Simulation summary

GaAl4N2As3 (space group I-4m2), at 3 GPa
functional: HISS
theoretical smallest direct gap: 0.335 eV

orthorhombic PdK2S2 (space group Immm)
functional: LDA
theoretical band gap: 1.04 eV

rhombohedral Ni5Co2Ru3 (space group R-3m)
functional: PBEsol+DMFT
largest lasting moment of a d shell in the paramagnet: 0.666 μB
largest instantaneous moment of a d shell: 1.617 μB
mass enhancement of the quasiparticles: 1.670

Ag3AsS4 (space group I-42m)
functional: PET-OMAD-S (machine-learned potential)
shear modulus (Hill average): 13.13 GPa
Young's modulus (Hill average): 36.78 GPa
elastic constant C11: 72.59 GPa
elastic constant C12: 57.65 GPa
elastic constant C13: 55.71 GPa
elastic constant C33: 71.66 GPa

triclinic Ni2CoSb8 (space group P-1)
functional: BEEF-vdW
volume: 23.2 Å³/atom

h-W2N3, under 3 GPa pressure
functional: HSE06+D3(BJ)
volume: 10.4 Å³/atom

tetragonal CoRh2As (space group I4/mmm)
functional: HSE06
volume: 13.4 Å³/atom

C10H8Br2F2N2Pd (space group P-1), at 0.5 GPa
functional: r2SCAN+rVV10
volume: 11.5 Å³/atom

cubic AuScBa2S6 (space group Fm-3m)
functional: LDA
density of states within about 0.2 eV of the Fermi level: 0.606 states/eV per atom

α′-Ag3In (space group Pm-3m), +1.2% uniaxial strain along [111]
functional: GGA-PBEsol
density of states within about 0.2 eV of the Fermi level: 0.290 states/eV per atom
mean Fermi velocity: 12.56 10⁵ m/s
energy relative to the unstrained cell: 1.047 meV/atom
uniaxial stress, positive in tension: 1.495 GPa

monoclinic Al5NiRu4 (space group C2/m), lattice fixed to that of Ru4NiSi5
functional: N12
density of states within about 0.2 eV of the Fermi level: 0.439 states/eV per atom

cubic ordered Mg0.5Zn0.5Pt3 (space group Fm-3m), -2.4% (111) biaxial strain
functional: PET-OMAD-S (machine-learned potential)
energy relative to the unstrained cell: 20.46 meV/atom
mean in-plane stress, positive in tension: -9.861 GPa